DFT results

compound & space group & case & functional & ΔE$_{f}$(q = +2) with the Fermi energy at the VBM [eV] & ΔE$_{f}$(q = +1) with the Fermi energy at the VBM [eV] & ΔE$_{f}$(q = 0) with the Fermi energy at the VBM [eV] & ΔE$_{f}$(q = -2) with the Fermi energy at the VBM [eV] \\
\hline
ordered ZnTe$_{0.75}$Se$_{0.25}$ & P$\bar{4}$3m & Se$_{i}$ defect, under the most favorable growth conditions for the defect & r²SCAN+rVV10 with HSE06 band edges & 2.49 & 2.17 & 2.14 & 6.56 \\